Simulation summary

crystal & symmetry & theory & remark & ΔH$_{mix}$ relative to Ti$_3$RuCoCu (P4mm) and Ti$_3$RuNiCu (P4mm) [meV per atom] \\
\hline
Ti$_6$Ru$_2$CoNiCu$_2$ & I4mm & PET-OMat-S (machine-learned potential) & doubtful: the cell and its end members may not have kept one structure & 2.175 \\